First-principles data

Task: estimate the revPBE result for Cr3Si (trichromium silicide) (Fm-3m, #225) (ε_biax = +3% in the (110) plane, all other strains zero) (remark: doubtful).
Answer: net moment 0.5 μB/atom

Task: estimate the AM05 result for CaBAs (C2/m, #12) (under biaxial strain of -1.2% in the (001) plane).
Answer: density of states within about 0.2 eV of the Fermi level 0.735 states/eV per atom

Task: estimate the DFT-PBEsol result for LiFeF3 (P213, #198).
Answer: density 3.710 g/cm³, mean distance to the nearest neighbour 1.959 Å, lattice constant a 5.986 Å and mean distance from the Fe site to its 6 nearest neighbours 2.058 Å

Q: What does rev-vdW-DF2 give for VMoO5 (vanadyl molybdate) (P4/n, #85) (under biaxial strain of +2.4% in the (001) plane)?
A: The strain normal to the (001) plane is -3.074 %.

Q: What does GLLB-SC give for LiC (Immm, #71) (ε_biax = -2.25% in the (100) plane, all other strains zero)?
A: The hole mass (harmonic mean over directions) is 2.308 m_e.

Q: What does HSE06@PBE give for SnSi5C6 (Cm, #8) (under biaxial strain of -1% in the (001) plane)?
A: The theoretical smallest direct gap is 2.387 eV.

Q: What does DFT-r2SCAN give for Ni2Ge (dinickel germanide) (Pnma, #62) ([010], [001] shear strain component = +2.25%)?
A: The theoretical band gap is 0.0 eV.

Q: What does DFT-PBEsol give for BaPbTi2O6 (P4/mmm) (-0.75% biaxial strain in the (001) plane)?
A: The lattice constant a is 3.922 Å, the lattice constant c is 7.936 Å, the density is 7.296 g/cm³, the mean distance to the nearest neighbour is 2.127 Å, the shortest distance from Ti to its first shell of neighbours is 1.956 Å and the longest distance from Ti to its first shell of neighbours is 2.012 Å.

Q: What does DFT-r2SCAN give for CsCl-type tin antimonide (remark: doubtful)?
A: The mean Fermi velocity is 12.34 10⁵ m/s.

Task: estimate the MACE-MPA-0 (machine-learned potential) result for Ag3Cu3Sn2 (Pm, #6).
Answer: shear modulus (Hill average) 21.10 GPa and Young's modulus (Hill average) 58.25 GPa

Task: estimate the PET-MAD-S 1.6 (machine-learned potential) result for InGaAlN3 (Cm, #8) (remark: without LO-TO splitting).
Answer: top optical phonon 754 cm-1

Task: estimate the DFT-r2SCAN result for Cd2Bi (P6/mmm, #191) (remark: doubtful).
Answer: density of states within about 0.2 eV of the Fermi level 0.433 states/eV per atom